Computed values

With r2SCAN on r2SCAN+rVV10 geometries, we obtain for a substrate-free HfO2 film 8 cation layers thick, cut parallel to the (112) plane of the tetragonal P42/nmc crystal (indexed on a 3.6 × 3.6 × 5.2 Å cell, with 3 HCl taken up on each face per 36 Å² cell) (remark: not checked against measurements; it may have no barrier to the lower form; only metastable) a surface energy (mean of both faces, relative to the crystal and free HCl at 0 K) of -0.16 J/m², an energy relative to the bulk monoclinic (P21/c) phase and free HCl at 0 K of 101.4 meV per cation and an energy change from the bare film (per HCl taken up, negative if favorable) of -1.511 eV.
With HSE06 on r2SCAN+rVV10 geometries, we obtain for an unsupported 7-cation-layer ZrO2 (-101) slab cleaved from the monoclinic P21/c phase (bare) (remark: not checked against measurements) a surface energy (mean of both faces) of 1.35 J/m², an energy relative to the bulk monoclinic (P21/c) phase of 427.2 meV per cation and a magnitude of the difference between its faces' vacuum levels of 0.00 eV.
Calculations on a freestanding (010)-oriented nonpolar Pbcn Hf0.5Zr0.5O2 thin film with a thickness of 6 cation layers (indexed on a 4.9 × 5.7 × 5.2 Å cell, Hf and Zr in alternate planes, with 2 H2O taken up on each face per 26 Å² cell) with r2SCAN+rVV10 (remark: this method missed its lab check; it may have no barrier to the lower form; only metastable) yield a surface energy (mean of both faces, relative to the crystal and free H2O at 0 K) of -0.07 J/m² and an energy change from the bare film (per H2O taken up, negative if favorable) of -1.366 eV.